Computed values

zincblende gallium phosphide (space group F-43m, No. 216), V(Ga), charge -2, spin 1/2, about C3v symmetry, nucleus: P with 4 Ga at 2.36 to 2.39 Å, 3.83 Å from the atom with the most spin, mean of 3 alike by DD-PBE0 on HSE06 geometries (remark: the isotropic part lacks core polarization) => isotropic ³¹P hyperfine coupling constant 38.5 MHz, ³¹P dipolar HFC A_dip (A∥ = A_iso + 2A_dip) 16.7 MHz